Computed values

## homogeneous gas reaction in which PtCl2(CO) oxidatively adds H2O to afford PtH(OH)Cl2(CO)
PW6B95-D3(BJ)//ωB97X-D3(BJ) results
remark: the same calculation in ωB97M-V missed its lab check on transition metals' reaction enthalpies
H(products) − H(reactants) at 298 K: 61.4 kJ/mol